Computed values

| compound | space group | system | method | remark | mean nearest-neighbour (NN) spacing [Å] | extent of the slab's atomic coordinates along the surface normal [Å] | min. internuclear distance [Å] |
|---|---|---|---|---|---|---|---|
| Mn3Sn | P63/mmc | (10-10) surface, 13.9 Å film | DFT-PBEsol | doubtful | 2.433 | 12.75 | 2.280 |
| Hf2GaN | R-3m | (11-20) surface, 6.4 Å film | DFT (r2SCAN) | - | 2.297 | 4.768 | 2.099 |